Calculated properties

When Al6CuTi (P4/mmm, #123) is calculated with r2SCAN, the formation energy is -0.2 eV/atom.
We ran PBEsol on Pd2InAu (Pmm2, #25) and found that its formation energy is -0.3 eV/atom.
We ran r2SCAN-L on Al3CuPd2 (P-3m1, #164) and found that its formation energy is -0.6 eV/atom.
When ZnLiAsO4 (I-4, #82) is calculated with HSE06, the formation energy is -1.7 eV/atom.
When YNbGe (P4/nmm) is calculated with LAK (remark: doubtful: it includes the strain energy of another functional's geometry), the formation energy is -0.7 eV/atom.
We ran PBEsol on TaW4 (I4/m) and found that its formation energy is -0.1 eV/atom.
We ran optB86b-vdW on MoIr2Cu (I4/mmm) and found that its formation energy is -0.1 eV/atom.
We ran PBEsol on ThCdK2Te3S (Pm, #6) and found that its formation energy is -1.0 eV/atom.
We ran MACE-MPA-0 (machine-learned potential) on ZnAg2SiS2TeSe (P1, #1) and found that its formation energy is -0.4 eV/atom.
When AlCuIrZr (F-43m, #216) is calculated with SevenNet-l3i5 (machine-learned potential), the formation energy is -0.6 eV/atom.
When ZrNi2Cu (I4/mmm) is calculated with r2SCAN-L, the formation energy is -0.3 eV/atom.
When Mg4CsPAs2 (P4/mmm, #123) is calculated with optPBE-vdW, the formation energy is -0.7 eV/atom.
We ran PBEsol on Zn3BeSe2Te2 (Pmm2, #25) and found that its formation energy is -0.5 eV/atom.
When Mo2ZrSiC4 (P3m1, #156) is calculated with LAK, the formation energy is 0.1 eV/atom.
When ordered CdS0.25Se0.25Te0.5 (Pmm2, #25) is calculated with HSE06, the formation energy is -0.5 eV/atom.
We ran rMS-RPBEl on Ga2MgSe3Te (P1, #1) and found that its formation energy is -0.7 eV/atom.
We ran PET-OMat-S (machine-learned potential) on PtAuZn (I4mm) and found that its formation energy is -0.3 eV/atom.
We ran HSE06 on RbAlPH (P63mc) and found that its formation energy is -0.5 eV/atom.
We ran r2SCAN+SOC on AlCuMg (P-62m, #189) and found that its formation energy is -0.1 eV/atom.
We ran r2SCAN on CdCaSr4O6 (C2/m, #12) and found that its formation energy is -2.7 eV/atom.
When ordered Ga0.6In0.4As0.8Sb0.2 (Cm, #8) is calculated with HSE06, the formation energy is -0.4 eV/atom.
When ordered Mg0.5Zn0.5Se (R3m, #160) is calculated with SevenNet-l3i5 (machine-learned potential), the formation energy is -1.0 eV/atom.
We ran WC on RhBa4AsBr2 (P2/m, #10) and found that its formation energy is -1.5 eV/atom.
We ran PBEsol on Hg6S2TeSe3 (P1, #1) and found that its formation energy is -0.2 eV/atom.
We ran SOGGA on NbS2H (R3m, #160) (remark: doubtful: it includes the strain energy of another functional's geometry) and found that its formation energy is -1.0 eV/atom.
We ran r2SCAN on RuTiSi2 (Pmn21, #31) and found that its formation energy is -0.6 eV/atom.
When WMn2 (C2/m, #12) is calculated with LDA (remark: doubtful: it includes the strain energy of another functional's geometry), the formation energy is 0.2 eV/atom.
We ran MS-B86bl on AlCo3Ti2 (R-3m, #166) and found that its formation energy is -0.4 eV/atom.
We ran PBEsol on AgCuSr2 (P4/mmm, #123) and found that its formation energy is -0.1 eV/atom.
When ordered Cd0.5Hg0.25Zn0.25Se0.5S0.5 (Pmm2, #25) is calculated with PBEsol+D3(BJ), the formation energy is -0.5 eV/atom.
We ran r2SCAN+SOC on Zn3Li (P63/mmc, #194) and found that its formation energy is -0.2 eV/atom.
When Sn5GeSiC3 (Cm) is calculated with LAK (remark: doubtful: it includes the strain energy of another functional's geometry), the formation energy is 0.8 eV/atom.